[HSE06@PBE] wurtzite AsGa: calculated band gap = 1.15 eV [lab value: AsGa (phase not stated): band gap = 1.4 eV (direct, absorption edge)]
[DFT-PBEsol] KInTe2 (potassium indium telluride) in I4/mcm, (1 0 1) surface, 11.1 Å thick: calculated band gap = 1.21 eV
[HSEsol] ordered Rb0.5Na0.5LiO in Pmn21: calculated band gap = 2.97 eV
[DFT-PBEsol] Cs2RbI3 (cesium rubidium iodide) in I4/mmm, (1 1 0) surface, 3.8 Å thick: calculated band gap = 3.92 eV